First-principles data

[r2SCAN] CuSnBiSb in Pm (remark: doubtful: it includes the strain energy of another functional's geometry): formation enthalpy = 0.16 eV atom⁻¹
[r2SCAN] Cd6BeS3Te4 in R3m: formation enthalpy = -0.59 eV atom⁻¹
[r²SCAN+SOC] Bi3Sb2Se in Immm: formation enthalpy = -0.01 eV atom⁻¹
[LDA] VMoBr6 in R-3 (remark: doubtful: it includes the strain energy of another functional's geometry): formation enthalpy = -0.96 eV atom⁻¹
[r2SCAN] WTi3O8 in Immm: formation enthalpy = -3.01 eV atom⁻¹
[r2SCAN] Cu2C3S3 in P-1: formation enthalpy = -0.03 eV atom⁻¹
[AM05] BiNi8CuSn2 in P3m1 (remark: doubtful: it includes the strain energy of another functional's geometry): formation enthalpy = -0.05 eV atom⁻¹
[PET-OMAD-S (machine-learned potential)] TiSiSe in P4/nmm: formation enthalpy = -0.97 eV atom⁻¹
[HSE06] Cs6BiSbTe6 in R3m (remark: doubtful: it includes the strain energy of another functional's geometry): formation enthalpy = -0.88 eV atom⁻¹
[OFR2] PdSnS2Te in C2/m (remark: doubtful: it includes the strain energy of another functional's geometry): formation enthalpy = -0.35 eV atom⁻¹
[rev-vdW-DF2] In3Al3As4Sb2 in Cm (remark: doubtful: it includes the strain energy of another functional's geometry): formation enthalpy = -0.22 eV atom⁻¹
[r2SCAN] Ca2Al3Ga5 in Pm: formation enthalpy = -0.38 eV atom⁻¹
[PET-MAD-S 1.6 (machine-learned potential)] Ga4AlP3Sb2 in Imm2: formation enthalpy = -0.37 eV atom⁻¹
[r2SCAN] TaIr in P4/nmm: formation enthalpy = -0.42 eV atom⁻¹
[rMS-RPBEl] Sr3Mg4La in P4/mmm (remark: doubtful: it includes the strain energy of another functional's geometry): formation enthalpy = -0.04 eV atom⁻¹
[r2SCAN] HgAsP in I212121: formation enthalpy = 0.05 eV atom⁻¹
[r2SCAN] CeLi2Au3 in P4/mmm: formation enthalpy = -0.58 eV atom⁻¹
[LDA] Sc4PbTe3 in Pm-3m: formation enthalpy = -1.07 eV atom⁻¹
[r2SCAN] Zr5GaSn2 in I4/mcm: formation enthalpy = -0.65 eV atom⁻¹
[SevenNet-0 (machine-learned potential)] AgGaSe2 (silver gallium selenide) in P42/m: formation enthalpy = -0.40 eV atom⁻¹; vs observed: AgGaSe2 (I-42d): formation enthalpy = -239.4 kJ/mol, or -0.6203 eV/atom (298 K, EMF)
[r2SCAN] Mg2TiO4 in P4322: formation enthalpy = -3.22 eV atom⁻¹; vs observed: Mg2TiO4 (Fd-3m): formation enthalpy = -2164 kJ/mol (298 K)
[SCAN+rVV10] Ag2CuAl in P4/mmm: formation enthalpy = -0.08 eV atom⁻¹
[r2SCAN] TiVS2 in P-31m: formation enthalpy = -1.29 eV atom⁻¹
[PBEsol] AgIn2AsSe2 in I-4m2: formation enthalpy = -0.30 eV atom⁻¹
[PET-OMat-S (machine-learned potential)] BaLa2Cu in R-3m (remark: doubtful: it relaxed to a cell whose proportions differ from the given one's by over 8%): formation enthalpy = 0.09 eV atom⁻¹
[r2SCAN] K2PdS2 in Immm: formation enthalpy = -1.09 eV atom⁻¹
[r2SCAN] BaSrIr2O6 in P3m1: formation enthalpy = -1.78 eV atom⁻¹
[SOGGA11] CoWAs2 in P63/mmc: formation enthalpy = -0.29 eV atom⁻¹
[HSE06] MgCdCu2Te4 in I-4m2 (remark: doubtful: it includes the strain energy of another functional's geometry): formation enthalpy = -0.25 eV atom⁻¹
[r2SCAN] Sc3Sb2Te in P63/mmc: formation enthalpy = -1.24 eV atom⁻¹
[RPA@PBEsol] VMnCoPd in Pmmm (remark: doubtful: it includes the strain energy of another functional's geometry): formation enthalpy = -0.13 eV atom⁻¹
[MACE-MPA-0 (machine-learned potential)] MnFe4 in C2/m: formation enthalpy = 0.05 eV atom⁻¹